Simulation summary

Formula	Space group	Case	Functional	Ionisation energy [eV]
Sr3GeO	Pnma	(100) surface, 3.5 Å film	r²SCAN+D3(BJ)-ATM	2.5